First-principles data

When W2MoS9 (P-3m1) is calculated with PBEsol, the enthalpy of formation is -0.03 eV/atom.
We ran PBEsol on ordered Sc₀.₆Ga₀.₂Al₀.₂N (#107) and found that its enthalpy of formation is -1.46 eV/atom.